ThGeO (No. 47)
functional: r2SCAN meta-GGA
bulk modulus B: 117 GPa

FeCr₇N₈ (No. 10), neutral point defect v(N), N-rich regime
functional: r2SCAN meta-GGA
E_f: 0.8 eV

Hf3AlN (Cmcm)
functional: r2SCAN meta-GGA
rigidity modulus: 107 GPa
E-modulus: 264 GPa
observed: Hf3AlN (phase not stated): shear modulus 100 GPa (ceramic), Young's modulus 246 GPa (ceramic)

V2CN (P63/mmc)
functional: r2SCAN meta-GGA
net magnetization: 0.0 μB per atom

Ba₃₂Y₁₅CuO₄₈F₁₆ (No. 8)
functional: r2SCAN meta-GGA
maximum atomic magnetic moment μ_max: 0.93 μB
saturation magnetic polarisation Js: 0.01 T

(CH₄)₃(S₆) (No. 1), non-spin-polarized
functional: r²SCAN+rVV10
calculated band gap: 2.7 eV

α-tellurium dioxide, point defect Sb(Te)
functional: the study of a defect (r²SCAN, against HSE06's band edges, with one trapped carrier's self-interaction removed)
ΔEf of the defect at midgap under optimal growth conditions for its formation: 0.54 eV

GdIn17As6Se36 (P1)
functional: r²SCAN+rVV10
remark: the magnetic order is undecided
maximum atomic magnetic moment μ_max: 6.97 μB